Computed values

r²SCAN run on Sr₂Rh₄GaSb₃(101) (space group P-4m2), terminated by half a layer of Sr over RhSb finished: work function φ = 2.87 eV
r²SCAN+rVV10 run on LaSb₂ (space group Cmce), La–Sb exchange defect, charge: 0 finished: energy cost of swapping two nearby atoms = 2.55 eV
r²SCAN with HSE06 band edges run on ZnInGaO₄ (space group R3m), Cd_In center, in the growth environment that most promotes this defect (remark: further charges may be stable) finished: E_f(q = +1, EF = E_VBM) = 2.68 eV, E_f(q = -1, EF = E_VBM) = 2.83 eV
r²SCAN run on Mn₀.₇₃₃Zn₀.₂₆₇Ni (space group Pm-3m), random solid solution finished: average sphere-integrated spin moment magnitude per Mn atom = 3.70 Bohr magnetons, average sphere-integrated spin moment magnitude per Ni atom = 0.89 Bohr magnetons
HSE run on hexagonal GeO₂, P_Ge center (remark: the host may rearrange around P_Ge(-1); shallow levels aren't counted) finished: minimum stable charge = -1 e
r²SCAN run on Sr(In₀.₁₂₅Y₀.₈₇₅)₂O₄ (space group Pnma), random solid solution finished: mean atomic volume = 14.5 Å^3/atom
r²SCAN run on SrMg₂PtAu(101) (space group I4mm), terminated by Mg over Au finished: work function φ = 3.52 eV
HSE run on C₄H₂₀MnN₄O₁₈V₆(01-1) (space group P-1), terminated by H (out of O₂H₂) over half a layer of H, COH (out of C₂OH₂), half a layer of H, 2 N, CH (out of C₂OH₂), half a layer of H, VO₂, H, O₂H (out of O₂H₂) and O, from the bulk band edges finished: ionisation energy = 6.17 eV
r²SCAN+rVV10 run on NaNdSe2 (space group R-3m), (10-14) surface, ending in NaNdSe2 over NaNdSe2 finished: surface energy per unit area = 0.53 J/m²
HSE run on BaAl₄O₇(31-1) (space group C2/c), terminated by O (out of AlO) over half a layer of O, Al (out of AlO) and O, from the bulk band edges finished: electron affinity χ = 2.48 eV
r²SCAN with HSE06 band edges run on half-Heusler TiCoSb (space group F-43m), O_Sb center, in the growth environment that most promotes this defect finished: E_f(q = -1, EF = E_VBM) = 6.72 eV, E_f(q = -2, EF = E_VBM) = 7.67 eV, E_f(q = -3, EF = E_VBM) = 8.79 eV
HSE run on ordered Cd₀.₈Zn₀.₂Te (space group R3m), Va_Cd center, 3a site at (0, 0, 0.4) (remark: further charges may be stable) finished: trap level Et − Ev (-/2-) = 0.57 eV, trap depth Ec − Et (-/2-) = 1.00 eV
r²SCAN run on Ag₂Mo₂O₇(001) (space group P-1), terminated by Ag over O finished: half the trace of the surface stress tensor (tensile positive) = 1.2 N/m
PBE0 run on monoclinic ZrO2 (space group P21/c), Si on Zr's site next to interstitial F (remark: Si_Zr–F_i(+1) can rearrange into a lower defect; the host may rearrange around Si_Zr–F_i(0); Si_Zr–F_i can rearrange into a lower defect; the host may rearrange around Si_Zr–F_i(+1)) finished: trap level Et − Ev (+/0) = 0.83 eV
r²SCAN+U run on SrLaCrO₄(110) (space group I4mm), terminated by half a layer of O over SrLaCrO₂, from the bulk band edges finished: ionisation energy = 4.80 eV
RPA+ on r²SCAN's orbitals run on Y₂O₃, Cu hopping between interstitial positions, bixbyite, q=+1 (remark: The test that the top is a first-order saddle didn't settle; this method missed its lab check) finished: migration energy for three-dimensional diffusion = 0.70 eV